Calculated properties

According to DFT (r2SCAN), the Co-Al compound Co₄Al in I4/m, no. 87 has a mass density of 7.69 g/cc, an E_hull (compound itself excluded from the hull) of 91 meV/atom, a cohesion energy of 4.62 eV per atom and a Fermi-level density of states of 0.63 per eV per atom.
According to r²SCAN+rVV10, the silver bismuth telluride Ag₃BiTe₄ in C2/m, no. 12 has a mass density of 7.42 g/cc, an E_hull (compound itself excluded from the hull) of 48 meV/atom, a cohesion energy of 2.84 eV per atom and a Fermi-level density of states of 0.06 per eV per atom.
According to r²SCAN+rVV10, the calcium yttrium oxide CaY₂O₄ in Fd-3m, no. 227 has a mass density of 4.27 g/cc, an E_hull (compound itself excluded from the hull) of 66 meV/atom and a cohesion energy of 6.85 eV per atom.
According to r²SCAN+rVV10, cubic La2O3 in Ia-3 has a mass density of 5.93 g/cc, an E_hull (compound itself excluded from the hull) of 23 meV/atom and a cohesion energy of 7.12 eV per atom. When it is measured, the density is 5.898 g/cm³ (cubic). When La2O3 (P-3m1) is measured, the cohesive energy is 7.052 eV per atom (heats of formation).
According to r²SCANh, Ca₇PbTi₈Te₈O₄₈ in P312, no. 149 has a mass density of 4.76 g/cc and an E_hull (compound itself excluded from the hull) of 3 meV/atom.
At the DFT (r2SCAN) level, GdTl2 in Cmmm shows a mass density of 11.53 g/cc, an E_hull (compound itself excluded from the hull) of 4 meV/atom, a cohesion energy of 3.09 eV per atom and a Fermi-level density of states of 0.43 per eV per atom.
According to r²SCAN+rVV10, the manganese germanide Mn₁₃Ge₂ in P-1, no. 2 has a mass density of 6.63 g/cc, an E_hull (compound itself excluded from the hull) of 53 meV/atom, a cohesion energy of 3.59 eV per atom and a Fermi-level density of states of 0.70 per eV per atom.
According to r²SCAN+rVV10, 1T-HfS₂ has a mass density of 6.00 g/cc, an E_hull (compound itself excluded from the hull) of -87 meV/atom and a cohesion energy of 6.09 eV per atom. Experimentally, it has a density of 6.03 g/cm³ (hexagonal, theoretical density).